ThSi2-type YSi2 (space group I41/amd), -1.5% uniaxial strain along [100]; DFT-PBEsol (remark: without LO-TO splitting); highest phonon wavenumber at q = 0 (without LO–TO splitting): 446 1/cm